When an O atom (bonded to 2 In and 1 Ga; 3.76 Å from the defect) at an O vacancy holding one H (charge +1; as H on metal; the missing O was bonded to 2 Ga and 1 Zn; nearest metals Ga at 1.8 Å, Ga at 2.1 Å, Zn at 2.7 Å, In at 3.6 Å and In at 3.9 Å) in low-density amorphous structure of InGaZnO4 at 5.24 grams per cubic centimetre is calculated with LAK on r2SCAN geometries (remark: such values missed their lab check; a learned potential made the glass), the quadrupole coupling C_Q of ¹⁷O is 5.23 MHz. When an O atom (bonded to 2 In and 2 Zn; 3.69 Å from the defect) at an O vacancy holding one H (charge +1; as H on metal; the missing O was bonded to 4 Zn; nearest metals Zn at 1.7 Å, Zn at 2.0 Å, Zn at 2.4 Å, Zn at 2.6 Å and Zn at 3.4 Å) in amorphous In-Zn mixed oxide with a molar In-to-Zn ratio of 1:3 is calculated with r²SCAN (remark: such values missed their lab check; a learned potential made the glass; includes a lasting rearrangement of the glass), the quadrupole coupling C_Q of ¹⁷O is 1.99 MHz and the field-gradient asymmetry η is 0.29. When an O atom (bonded to 1 In, 1 Ga and 2 Zn at 2.02 to 2.11 Å) in a-In–Ga–Zn–O with cation ratio In:Ga:Zn = 1:1:2 (defect-free, melt-quenched sample 4) is calculated with LAK on r2SCAN geometries (remark: such values missed their lab check; a learned potential made the glass; the sign means little, as η is near 1), the quadrupole coupling C_Q of ¹⁷O is 3.40 MHz. We ran HSE06 on r2SCAN geometries on an O atom (bonded to 2 Ga and 1 Zn; 2.69 Å from the defect) at an O vacancy holding one H (charge -1; as H on metal; the missing O was bonded to 1 In and 3 Ga; nearest metals Ga at 1.8 Å, Ga at 2.2 Å, In at 2.2 Å, Ga at 2.4 Å and Ga at 3.0 Å) in amorphous In-Ga-Zn oxide (In:Ga:Zn = 1:3:2) (remark: such values missed their lab check; a learned potential made the glass; metals trap two of the electrons, and in HSE06 such forms are almost never as stable as charge +1; includes a lasting rearrangement of the glass) and found that its quadrupole coupling C_Q of ¹⁷O is 4.71 MHz.